Computed values

1. an adlayer of atomic Zn on Mo(110), 1.12 nm² cell: optB88-vdW//rev-vdW-DF2 (remark: not checked against measurements) mean adsorption energy per adsorbate (negative if bound) (0.9 per nm²) -1.45 eV, mean adsorption energy per adsorbate (negative if bound) (14.3 per nm²) -1.74 eV, mean adsorption energy per adsorbate (negative if bound) (18.7 per nm²) -1.50 eV
2. AlCl(ads) on Ru(0001), 1.02 nm² cell: r2SCAN+rVV10//rev-vdW-DF2 (remark: not checked against measurements; at best metastable in rev-vdW-DF2; lies above a mixture of thinner and denser layers in rev-vdW-DF2) mean adsorption energy per adsorbate (negative if bound) (10.8 per nm²) -3.54 eV
3. adlayer of COD on Ir(111), 1.03 nm² cell, cod: 1,5-cyclooctadiene: RPBE//rev-vdW-DF2 (remark: not checked against measurements) mean adsorption energy per adsorbate (negative if bound) (1.0 per nm²) 0.05 eV, mean adsorption energy per adsorbate (negative if bound) (1.9 per nm²) 0.11 eV, mean adsorption energy per adsorbate (negative if bound) (2.9 per nm²) -0.07 eV, mean adsorption energy per adsorbate (negative if bound) (3.9 per nm²) 0.81 eV
4. an adlayer of CH3 on Rh(211), 1.07 nm² cell: r2SCAN+rVV10//rev-vdW-DF2 (remark: at best metastable in rev-vdW-DF2; the slab's lower magnetic state isn't used) mean adsorption energy per adsorbate (negative if bound) (11.2 per nm²) -1.64 eV